[r2SCAN+rVV10] SiMe2Cl2 adsorbed on hydroxylated monoclinic HfO2(-111), with 2.3 terminal OH and 2.3 bridging OH per nm², coverage 0.76 per nm², intact (remark: partly dissociated, with a bond stretched by over 18%; at best metastable, as a reacted form is lower in r2SCAN+rVV10): shortest bond from adsorbate Cl to surface Hf = 2.61 Å, shortest bond from adsorbate Si to surface O = 1.72 Å, length of the shortest O-H···Cl H-bond, measured from the surface H atom to the acceptor = 2.33 Å, largest change in silicon-chlorine bond length on adsorption = 0.530 Å, largest change in silicon-carbon bond length on adsorption = 0.026 Å